When a Si dangling bond (backed by one Ge, one O and one Si) near the interface of SiO2 on Si0.5Ge0.5(001) strained to Si (0.7 Å into the Si0.5Ge0.5 from interface 2, total charge 0, reaction: Si-H → bare Si + H on a nearby anion) is calculated with RPBE + transition-state theory with a kT/h prefactor (remark: one path at one site in one model; the same calculation in HSE06 missed its lab check), the log10 of the ZPE-corrected forward rate constant in s⁻¹ at 125 °C is -23.7, the log10 of the ZPE-corrected forward rate constant in s⁻¹ at 400 °C is -8.5, the log10(k_rev/s⁻¹) with zero-point energy correction at 125 °C is 8.1 and the log10(k_rev/s⁻¹) with zero-point energy correction at 400 °C is 10.3.
We ran r2SCAN + transition-state theory with a kT/h prefactor on a N3≡Si• dangling bond near the Si3N4/Al0.25Ga0.75N polar-face interfaces (5.1 Å into the amorphous Si3N4 from interface 2, the N face, (000-1), of Al0.25Ga0.75N against Si3N4, total charge 0, reaction: among the atoms of Si-H + NH3, a step that breaks Si-H, Si-H and N-H and forms Si-H, Si-H and H-N) (remark: one path at one site in one model; a more direct path may be much lower; not checked against measurements) and found that its log10 of the ZPE-corrected forward rate constant in s⁻¹ at 125 °C is -9.5, its log10 of the ZPE-corrected forward rate constant in s⁻¹ at 400 °C is -0.1, its log10(k_rev/s⁻¹) with zero-point energy correction at 125 °C is -9.5 and its log10(k_rev/s⁻¹) with zero-point energy correction at 400 °C is -0.1.
We ran HSE06 + transition-state theory with a kT/h prefactor on an O vacancy near the interface of orthorhombic HfO2(100) on amorphous SiO2 (3.0 Å into the orthorhombic HfO2 from interface 1, total charge +1, reaction: H in the O vacancy → the vacancy + H on a nearby anion) (remark: one path at one site in one model; not checked against measurements) and found that its log10 of the ZPE-corrected forward rate constant in s⁻¹ at 125 °C is -25.1, its log10 of the ZPE-corrected forward rate constant in s⁻¹ at 400 °C is -9.3, its log10(k_rev/s⁻¹) with zero-point energy correction at 125 °C is -1.1 and its log10(k_rev/s⁻¹) with zero-point energy correction at 400 °C is 4.9.
When oxygen vacancy (V_O) in the vicinity of the Al2O3/Si(001) interface (6.7 Å into the amorphous Al2O3 from interface 1, the upper (001) face of Si against Al2O3, total charge +1, reaction: H in the O vacancy → the vacancy + H on a nearby anion) is calculated with HSE06 + transition-state theory with a kT/h prefactor (remark: one path at one site in one model; not checked against measurements), the log10 of the ZPE-corrected forward rate constant in s⁻¹ at 125 °C is -15.2, the log10 of the ZPE-corrected forward rate constant in s⁻¹ at 400 °C is -3.5, the log10(k_rev/s⁻¹) with zero-point energy correction at 125 °C is 10.3 and the log10(k_rev/s⁻¹) with zero-point energy correction at 400 °C is 11.6.